{"formula": "BiInO4", "sg": "P2/c", "case": "at 600 K", "xc": "r2SCAN meta-GGA", "cubic-to-harmonic force ratio in percent at classical thermal displacements": 22, "4ph percentage of the scattering rate of heat-carrying modes": 8, "percent of lattice heat conduction due to interband phonon tunneling": 7}